Calculated properties

Q: What does PBEsol give for Ga4Fe6Li in #166 ((0001)-plane biaxial strain: -4.5%, cell clamped out of plane)?
A: The magnetic moment is 0.97 Bohr magnetons per atom.

Task: estimate the r²SCAN+rVV10 result for dicobalt germanide in #62 (-2.25% [100] uniaxial strain).
Answer: magnetic moment 0.58 Bohr magnetons per atom

Task: estimate the PBE result for wüstite (iron(II) oxide) (under +3.38% shear between [110] and [001]).
Answer: magnetic moment 2.00 Bohr magnetons per atom

Q: What does PBEsol give for CoAg2Al in P3m1 (remark: doubtful)?
A: The magnetic moment is 0.27 Bohr magnetons per atom.